Computed values

According to PET-MAD-S 1.6 (machine-learned potential), monoclinic Cu4NaRbCl4I2 (Pm) has a formation enthalpy of -1.02 eV atom⁻¹.
At the RPA@r²SCAN level, orthorhombic SnPdCuAg (Pmmm) shows a formation enthalpy of -0.20 eV atom⁻¹.
At the GGA-PBEsol level, Cd5CuO6 (P31m) shows a formation enthalpy of -0.87 eV atom⁻¹.
At the HSE level, trigonal MgSr2H6 (P-3m1) (remark: doubtful: it includes the strain energy of another functional's geometry) shows a formation enthalpy of -0.48 eV atom⁻¹.
At the DFT-LDA level, tetragonal Bi2MgCaRb2 (P-4m2) shows a formation enthalpy of -0.66 eV atom⁻¹.
According to r²SCAN, monoclinic OsZr2Si2 (C2/m) has a formation enthalpy of -0.91 eV atom⁻¹.
At the MACE-MPA-0 (machine-learned potential) level, CoAuSn (I4/mmm) shows a formation enthalpy of 0.06 eV atom⁻¹.
According to SevenNet-l3i5 (machine-learned potential), rhombohedral AgSr2O2I (R-3m) has a formation enthalpy of -1.91 eV atom⁻¹.
At the r²SCAN+rVV10 level, trigonal Pt2ZrS2Se4 (P3m1) (remark: doubtful: it includes the strain energy of another functional's geometry) shows a formation enthalpy of -0.87 eV atom⁻¹.
At the GGA-PBEsol level, monoclinic Ga3Ru7 (C2/m) shows a formation enthalpy of 0.00 eV atom⁻¹.
At the RPA@r²SCAN level, GaSc3N4 (Imm2) shows a formation enthalpy of -1.50 eV atom⁻¹.
At the HSE level, tetragonal HgEu2SeTe2 (I4/mmm) (remark: doubtful: it relaxed to a cell whose proportions differ from the given one's by over 8%) shows a formation enthalpy of -1.28 eV atom⁻¹.
At the HSE level, monoclinic PbSnCu4S4Se2 (Cm) (remark: doubtful: it includes the strain energy of another functional's geometry) shows a formation enthalpy of -0.34 eV atom⁻¹.
At the r²SCAN level, rhombohedral SnMgF6 (R-3) shows a formation enthalpy of -3.18 eV atom⁻¹.
According to WC, Ge4STe3 (R3m) (remark: doubtful: it includes the strain energy of another functional's geometry) has a formation enthalpy of -0.11 eV atom⁻¹.
At the r²SCAN+SOC level, Hf3MoC4 (I4/mmm) shows a formation enthalpy of -0.83 eV atom⁻¹.